Simulation summary

HISS gives V_O near the a-ZrO2/a-Al2O3 interface (interface 1, depth 3.2 Å into a-ZrO2, 3 zirconium neighbors) (remark: one site in one model; the glass itself may hold the carrier; a lower structure may be missing; the same calculation in HSE06 missed its lab check) a transition level above valence band of amorphous ZrO2 (+2/0) of 5.04 eV.